Computed values

Al(CH3CH(CH2)CH3)2(acac) adsorbed on Al/Cu-terminated θ-CuAl2(101), acac: acetylacetonate by rev-vdW-DF2 -> shortest bond from adsorbate C to surface Cu 2.08 Å, shortest bond from adsorbate C to surface Al 2.55 Å, shortest bond from adsorbate O to surface Al 1.84 Å, longest Al-C bond length within the adsorbate 1.99 Å, longest C-C bond length within the adsorbate 1.54 Å, longest Al-O bond length within the adsorbate 1.95 Å
CF2 adsorbed on bare Cu(110), coverage 0.93 per nm², intact by rev-vdW-DF2 -> shortest bond from adsorbate C to surface Cu 1.99 Å